First-principles data

We ran r2SCAN+rVV10 on Zr-doped BaTiO₃ perovskite (2 Zr replacing Ti per 8 f.u.) (one quasi-random cell, stress-free) (remark: not checked against measurements) and found that its total energy relative to the perovskite end members (0.75 BaTiO₃ + 0.25 BaZrO₃) is 17.6 meV per formula unit.